{"compound": "PuOF (100) surface", "space_group": "No. 129", "system": "5.9 Å slab", "method": "HISS", "ionization potential [eV]": 3.63}
{"compound": "NbPdGe", "space_group": "No. 189", "method": "DFT-r2SCAN", "lattice constant a [Å]": 6.558, "lattice constant c [Å]": 3.837}
{"compound": "Ti2TaNb8 (110) surface", "space_group": "No. 12", "system": "8.6 Å slab", "method": "r2SCAN+D3(BJ)-ATM", "work function [eV]": 3.76}
{"compound": "ZnS", "space_group": "P3m1", "system": "Si substituting for S (site 6 of 8), 1 in 24", "method": "DFT-HSE06", "computed widest gap near the Fermi level [eV]": 1.093, "computed gap between filled and empty levels [eV]": 0.785, "net spin moment of the cell [μB]": 2, "largest spin moment on one atom [μB]": 0.398, "experiment": "undoped ZnS (phase not stated): band gap 3.68 eV (bulk, approximate value)"}
{"compound": "ZrTi3Ge2", "space_group": "No. 107", "system": "neutral N interstitial (N_i), 30-atom simulation cell", "method": "DFT-r2SCAN", "largest shift of a host atom [Å]": 0.209}
{"compound": "FrNa2AsS4", "space_group": "I-42m", "system": "(100) surface, 7.2 Å film", "method": "DFT-r2SCAN", "electron affinity [eV]": 3.11}
{"compound": "Na2AgCl3", "space_group": "Immm", "system": "(010) surface, 11.1 Å film", "method": "PBEsol+D3(BJ)", "electron affinity [eV]": 2.59}
{"compound": "TaV4Mo5 (101) surface", "space_group": "No. 123", "system": "9.0 Å slab", "method": "r2SCAN+SOC", "work function [eV]": 3.95}